Task: estimate the PBEsol result for MnSi2P4 (Cm).
Answer: computed E_gap 0.00 eV